Compound & System & Method & Remark & Initial-state contribution to the O 1s binding energy shift from the average over O atoms in the defect-free film [eV] & Initial-state contribution to the O 1s binding energy shift, referenced to the same atom with no defect present [eV] \\
\hline
amorphous In-Ga-Zn-O (In:Ga:Zn = 1:4:1) & O atom (bonded to 1 In, 1 Ga and 1 Zn; 3.69 Å from the defect) at interstitial H (charge +1; as a hydroxyl; nearest metals Ga at 2.3 Å, In at 2.5 Å, In at 2.5 Å, Ga at 2.6 Å and Ga at 2.8 Å) & r2SCAN & not checked against measurements; a learned potential made the glass; without the cell's charged background, about 0.2 eV higher per unit of positive charge; with the core hole its sign may differ & -0.31 & 0.23 \\